DFT results

zinc-blende CdSe [F-43m], +2% biaxial strain in the (110) plane
functional: DFT-PBEsol
strain energy E<sub>s</sub>: 5.019 meV atom⁻¹
avg. in-plane stress (+ = tension): 1.560 GPa

Mg2CdZnO4 [P-4m2], +1% biaxial strain in the (001) plane
functional: PBEsol on HSE06 bands + spin-orbit coupling
isotropically averaged electron mobility μ<sub>e</sub> at 300 K: 159.0 cm²/(V s)
electron mobility at 300 K averaged over directions in the strained plane: 157.2 cm²/(V s)
cross-plane electron mobility (normal to the strained plane, 300 K): 162.6 cm²/(V s)

cubic Ca<sub>3</sub>PBr<sub>3</sub> [Pm-3m], -1% uniaxial strain along [001]
functional: WC
average volume per atom: 27.8 A^3/atom

tetragonal ordered InAs<sub>0.25</sub>Sb<sub>0.75</sub> [P-4m2]
functional: DFT-r2SCAN
mass density: 5.569 g cm⁻³
average distance from each atom to its closest neighbor: 2.778 Å
a-axis length: 4.564 Å
cell parameter along the c axis: 12.87 Å
average nearest-neighbor distance at the 4-coordinate In site: 2.794 Å